| Formula | System | Theory | Longest distance from Si to its first shell of neighbours [Å] | Strain normal to the (100) plane [%] |
|---|---|---|---|---|
| coesite (silica) | -1% biaxial strain in the (100) plane | r²SCAN | 1.621 | 0.507 |